Ba5SrZrO8 [Immm]; DFT-HSE06; energy of mixing from Sr6ZrO8 and Ba6ZrO8 in the Fm-3m structure 11.04 meV/atom
Ba3Sr3ZrO8 [C2/m]; DFT-PBEsol (remark: doubtful: two programs disagree under PBEsol); energy of mixing from Sr6ZrO8 and Ba6ZrO8 in the Fm-3m structure 24.91 meV/atom